1. unsupported 4-cation-layer slab model of the rutile (P42/mnm) TiO₂ (110) surface, 1 adsorbed NH₃ per face in a 2×1 cell (38 Å²): PBEsol on r²SCAN+rVV10 geometries (remark: not checked against measurements) E_surf (mean of both faces, relative to the crystal and free NH3 at 0 K) 0.10 J m-2, energy of adsorption on the initially bare film, per NH₃ (negative when energetically favoured) -1.018 eV
2. initially clean Cu(111) after adsorption of 1.5 Br atoms per nm², reaction Br(g) → Br(surface), surface unit cell of 0.66 nm²: RPBE//r²SCAN+rVV10 (remark: r2SCAN+rVV10 missed its lab check) mean energy of reaction for building up this coverage from zero -2.44 eV